{"formula": "In6TeO12", "sg": "R-3", "case": "temperature: 900, bands: hse06, carriers: electrons, doping: 19", "xc": "r2SCAN's bands fitted to HSE06's (with spin-orbit coupling)", "band gap of the bands used, in HSE06 with spin-orbit coupling [eV]": 2.87}
{"formula": "Cu2HgTiTe4", "sg": "P-42m, #111", "case": "temperature: 600, bands: hse06, carriers: holes, doping: 19", "xc": "r2SCAN's bands fitted to HSE06's (with spin-orbit coupling)", "band gap of the bands used, in HSE06 with spin-orbit coupling [eV]": 1.41}
{"formula": "LiTl2ZnScTe4", "sg": "R3m", "case": "temperature: 600, bands: hse06, carriers: holes, doping: 19", "xc": "r2SCAN's bands fitted to HSE06's (with spin-orbit coupling)", "band gap of the bands used, in HSE06 with spin-orbit coupling [eV]": 0.71}
{"formula": "ordered Mg0.75Hg0.25As4", "sg": "C2, #5", "case": "temperature: 300, bands: hse06, carriers: holes, doping: 19", "xc": "r2SCAN's bands fitted to HSE06's (with spin-orbit coupling)", "band gap of the bands used, in HSE06 with spin-orbit coupling [eV]": 0.78}